[B3LYP-D4/C-PCM] first transition state in aqueous cleavage of the Si-O bond of Si(CH₃)₂(OH)-OSiH₃ (cluster model of a low-k organosilicate) by H₂PO₄⁻, 3 further explicit waters, etchant at 1 mol/L, associative path; at this point: Si-O forms and H transfer: Si–O distance to the leaving group = 1.802 angstrom, imaginary frequency (absolute value) = 211 cm-1, incipient Si–O bond length = 1.892 angstrom, angle of the bond being formed to the leaving-group bond = 168 degrees